Calculated properties

crystal; space group; method; result
Ba2CuPd3Zn4; C222; DFT-LDA; density of states within about 0.2 eV of the Fermi energy 0.469 states/eV per atom
Fe5Ga2Sn; I4/mmm; r2SCAN meta-GGA; "density of states within about 0.2 eV of the Fermi energy 0.661 states/eV per atom; spin polarisation near the Fermi level -50.13 %; highest spin moment of any atom 2.785 Bohr magnetons"